GGA-PBEsol gives Cs2AuTlI6 in P4/mmm a volume of 41 Å³ per atom.

PET-MAD-S 1.6 (machine-learned potential) gives CdZnSe2 in P3m1 (ε_[0001] = +1%, uniaxial) a volume of 26 Å³ per atom.

GGA-PBE gives Ga2PSb in R3m (biaxially strained by -2.4% in the (11-20) plane) a volume of 24 Å³ per atom.

MACE-MPA-0 (machine-learned potential) predicts that YTi2CoH6 in Amm2 has a volume of 9 Å³ per atom.

GGA-PBEsol gives Pb3Zr2O7 in I4/mmm a volume of 15 Å³ per atom.

PET-MAD-S 1.6 (machine-learned potential) predicts that Li6Sn5Al in P3m1 has a volume of 20 Å³ per atom.

GGA-PBE predicts that Pb2HfZrO6 in P4/mmm (external pressure of 16 GPa) has a volume of 13 Å³ per atom.

GFN1-xTB (tight binding) gives In4P3Sb in Amm2 a volume of 28 Å³ per atom.